DFT results

W6C5 in C2/m by GGA-PBE -> ⟨d⟩ from the W site to its 5 NNs 2.195 angstrom